At the r2SCAN level, an O atom (bonded to 3 In and 1 Zn; 3.23 Å from the defect) at an O vacancy (charge +2; the missing O was bonded to 1 In, 2 Ga and 1 Zn; nearest metals Ga at 2.1 Å, Ga at 2.2 Å, In at 2.7 Å, Ga at 3.0 Å and Zn at 3.1 Å) in amorphous multicomponent oxide with In, Ga and Zn cations in a mole ratio of 2:1:1 (remark: not checked against measurements; a learned potential made the glass; includes a lasting rearrangement of the glass; without the cell's charged background, about 0.2 eV higher per unit of positive charge; with the core hole its sign may differ) shows an initial-state O 1s binding-energy shift (relative to its element's mean in the defect-free film) of -0.20 eV and an initial-state O 1s binding-energy shift (relative to the same atom without the defect) of 0.05 eV.

At the r2SCAN level, an O atom (bonded to 3 Ga; 3.18 Å from the defect) at interstitial H (charge +1; as a hydroxyl; nearest metals Ga at 2.4 Å, Ga at 2.5 Å, Ga at 2.8 Å, Ga at 3.3 Å and Ga at 3.3 Å) in amorphous Ga2O3 (remark: not checked against measurements; a learned potential made the glass; includes a lasting rearrangement of the glass; without the cell's charged background, about 0.2 eV higher per unit of positive charge; with the core hole its sign may differ) shows an initial-state O 1s binding-energy shift (relative to its element's mean in the defect-free film) of 0.18 eV and an initial-state O 1s binding-energy shift (relative to the same atom without the defect) of 0.12 eV.